First-principles data

monoclinic W<sub>2</sub>N<sub>3</sub> [Cm] by DFT (r2SCAN) -> solar absorptance at zero transmittance 59 %, luminous transmittance T<sub>lum</sub> for a 10 nm thin film 31 %, energy width ΔE of the hyperbolic window 0.00 eV, average interband contribution to Im(ε) in the 800–2500 nm range 4.6
tetragonal Sr<sub>2</sub>BaSiO [P4/mmm] by r2SCAN+rVV10 -> solar absorptance at zero transmittance 64 %, luminous transmittance T<sub>lum</sub> for a 10 nm thin film 40 %, energy width ΔE of the hyperbolic window 0.00 eV, average interband contribution to Im(ε) in the 800–2500 nm range 8.8
monoclinic V<sub>2</sub>NiSe<sub>4</sub> [C2/m] by DFT (r2SCAN) -> solar absorptance at zero transmittance 59 %, luminous transmittance T<sub>lum</sub> for a 10 nm thin film 41 %, energy width ΔE of the hyperbolic window 0.00 eV, average interband contribution to Im(ε) in the 800–2500 nm range 14
monoclinic IrCd<sub>2</sub>Na<sub>3</sub>O<sub>6</sub> [C2/m] by DFT (r2SCAN) -> solar absorptance at zero transmittance 79 %, luminous transmittance T<sub>lum</sub> for a 10 nm thin film 81 %, energy width ΔE of the hyperbolic window 0.64 eV, average interband contribution to Im(ε) in the 800–2500 nm range 4.0
HoPdBi [F-43m] by DFT (r2SCAN) -> solar absorptance at zero transmittance 55 %, luminous transmittance T<sub>lum</sub> for a 10 nm thin film 23 %, average interband contribution to Im(ε) in the 800–2500 nm range 8.7
rhombohedral EuCaPBr [R3m] by r2SCAN+rVV10 -> solar absorptance at zero transmittance 79 %, luminous transmittance T<sub>lum</sub> for a 10 nm thin film 72 %, energy width ΔE of the hyperbolic window 0.00 eV, average interband contribution to Im(ε) in the 800–2500 nm range 3.3
Ag5ScSe4 [C2/m] by DFT (r2SCAN) -> solar absorptance at zero transmittance 63 %, luminous transmittance T<sub>lum</sub> for a 10 nm thin film 37 %, energy width ΔE of the hyperbolic window 0.00 eV, average interband contribution to Im(ε) in the 800–2500 nm range 6.2
TaP [I41md] by DFT (r2SCAN) -> solar absorptance at zero transmittance 50 %, luminous transmittance T<sub>lum</sub> for a 10 nm thin film 24 %, energy width ΔE of the hyperbolic window 0.00 eV, average interband contribution to Im(ε) in the 800–2500 nm range 28
hexagonal HoLiGe [P-62m] by DFT (r2SCAN) -> solar absorptance at zero transmittance 52 %, luminous transmittance T<sub>lum</sub> for a 10 nm thin film 21 %, energy width ΔE of the hyperbolic window 0.00 eV, average interband contribution to Im(ε) in the 800–2500 nm range 11
monoclinic SnPtSc<sub>2</sub> [P2<sub>1</sub>/m] by DFT (r2SCAN) -> solar absorptance at zero transmittance 45 %, luminous transmittance T<sub>lum</sub> for a 10 nm thin film 26 %, energy width ΔE of the hyperbolic window 0.00 eV, average interband contribution to Im(ε) in the 800–2500 nm range 36
cubic Au<sub>4</sub>YSb [F-43m] by DFT (r2SCAN) -> solar absorptance at zero transmittance 39 %, luminous transmittance T<sub>lum</sub> for a 10 nm thin film 14 %, average interband contribution to Im(ε) in the 800–2500 nm range 47
orthorhombic RhSrBaP [Amm2] by r2SCAN+rVV10 -> solar absorptance at zero transmittance 57 %, luminous transmittance T<sub>lum</sub> for a 10 nm thin film 27 %, energy width ΔE of the hyperbolic window 0.00 eV, average interband contribution to Im(ε) in the 800–2500 nm range 6.9